PBEsol run on Au4Cr (I4/m) finished: bulk resistivity at room temperature = 8.0 μΩ·cm
r2SCAN run on Ti5Ru4Rh (P4/mmm) finished: bulk resistivity at room temperature = 21.0 μΩ·cm
r2SCAN run on SnAuMg2La (I4mm) finished: bulk resistivity at room temperature = 29.0 μΩ·cm
PBEsol run on Cu8BaAs4 (I4/m) finished: bulk resistivity at room temperature = 34.0 μΩ·cm
r2SCAN run on Al3CuLa (I4mm) finished: bulk resistivity at room temperature = 14.0 μΩ·cm
r2SCAN run on PdCo2Te4 (Fd-3m) finished: bulk resistivity at room temperature = 49.0 μΩ·cm
r2SCAN run on Ga3Ni5 (Cmmm) finished: bulk resistivity at room temperature = 14.0 μΩ·cm
PBEsol+SOC run on Sc2Pt (Pnma) finished: bulk resistivity at room temperature = 160.0 μΩ·cm
PBEsol+SOC run on Cu3BiSe4 (I-42m) finished: bulk resistivity at room temperature = 90.0 μΩ·cm
r2SCAN run on ZnAg2Mg (Fm-3m) finished: bulk resistivity at room temperature = 4.8 μΩ·cm
r2SCAN run on beta-ZrSi (Cmcm) finished: bulk resistivity at room temperature = 13.0 μΩ·cm [observed: ZrSi (orthorhombic): resistivity = 49.4 μΩ cm]
r2SCAN run on hexagonal NiMg2 (P6222) finished: bulk resistivity at room temperature = 19.0 μΩ·cm
r2SCAN run on Ag2SmSi2 (I4/mmm) finished: bulk resistivity at room temperature = 12.0 μΩ·cm
r2SCAN run on Ga16Ni7Ti6 (Fm-3m) finished: bulk resistivity at room temperature = 87.0 μΩ·cm
r2SCAN run on RhZr (Pnma) finished: bulk resistivity at room temperature = 32.0 μΩ·cm
r2SCAN run on AlYC (Cmcm) finished: bulk resistivity at room temperature = 22.0 μΩ·cm